With GAM, we obtain for Ga substituting for Al (site 6 of 7) in MoAl4 [#8] (site fraction 1/24) (remark: doubtful: this method may have relaxed the cell to another structure than the given one) a density of states within about 0.4 eV of the Fermi level of 0.377 states/eV per atom.
Calculations on Rb3FeO3 [#12] with r2SCAN+rVV10 yield a largest spin moment on one atom of 3.682 μB.
Calculations on the (100) K2PdS2 surface [#55] (13.6 Å slab) with PBEsol yield a surface energy of 0.53 J/m².
With PBEsol, we obtain for a (100)-oriented film of RbIn4I5 (~11 Å thick ({310} of the parent cubic lattice), outermost In replaced by Au) an electron affinity of 3.32 eV.
With v2-sregTM, we obtain for the (001) VNbO4 surface [#13] (7.5 Å slab) a magnetic moment of 0.33 μB per atom.
With HSE12s, we obtain for SrAsO3 [#12] (remark: doubtful) an electron effective mass of 0.27 electron masses.
With BLYP, we obtain for the (001) Rb2CoF4 surface [#139] (13.7 Å slab) a magnetic moment of 0.43 μB per atom.
With HSE06, we obtain for Ta substituting for Y (next to 12 Si) in Y2RhSi3 [P63/mmc] (1 in 8) a density of states within about 0.4 eV of the Fermi level of 0.243 states/eV per atom.